{"formula": "reaction Ru(chd)(CO)3* → Ru(CO)3* + chd* on Ru(0001) precovered with 7.5 O per nm²", "case": "1.59 nm² cell, chd: 1,3-cyclohexadiene", "xc": "optB88-vdW//rev-vdW-DF2", "remark": "the same calculation in rev-vdW-DF2 missed its lab check on clean surfaces' barriers; only an estimate, as no saddle converged; the clean surface's value is doubtful", "energy of the transition state less that on the clean surface, both relative to the gas [eV]": 1.80}
{"formula": "the reaction N2H4* → 2 NH2* on Mo(110) precovered with 2.3 (Cp) per nm²", "case": "1.75 nm² cell", "xc": "optB88-vdW//rev-vdW-DF2", "remark": "the same calculation in rev-vdW-DF2 missed its lab check on clean surfaces' barriers; the clean surface's cell may differ in width", "energy of the transition state less that on the clean surface, both relative to the gas [eV]": 0.37}